Simulation summary

DFT-LDA predicts that In₂Sb₄S₈ClF in Cm, no. 8 has a harmonic average of the effective mass of holes over crystal directions of 0.888 m0.

HSE06 hybrid DFT predicts that the (010) face of V₃Cu intermetallic in Cmmm, no. 65 (thickness t = 7.8 Å) has a near-Fermi-level density of states (DOS, window half-width ≈ 0.2 eV) of 0.579 states/eV per atom.